Computed values

According to rev-vdW-DF2, the band of the umbrella of CH3 bonded to C (mixed with the wag of CH2 bonded to C and N; 3 modes per cell) at the reacting site after the step O-H* + Hf(NEtMe)4 → O-Hf(NEtMe)3* + HNEtMe on Si(100)-(2×1) with coadsorbed OH and H (one pair per dimer, all OH along one edge of the dimer row) (lateral cell size 1.2 nm²) (remark: not checked against measurements; the product may have lower forms) has an infrared intensity (per cell, field normal to the surface) of 5.6 km/mol.
According to PBEsol, the band of the Ga-O stretch of O bonded to Ga and Mo (mixed with the symmetric Mo-O stretch of O bonded to Ga and Mo; the lower in wavenumber of 2 such; one mode per cell) at the reacting site after the step O-H* + O-MoO2Cl* → (O)2MoO2* + HCl (earlier: MoO2Cl2 binds at O-H and loses Cl as HCl) on amorphous InGaZnO4 with 6.9 OH per nm² (1.2 nm² cell) (remark: not checked against measurements; one small patch, and a learned potential made the glass; the product may have lower forms) has an infrared intensity (per cell, field normal to the surface) of 4.9 km/mol.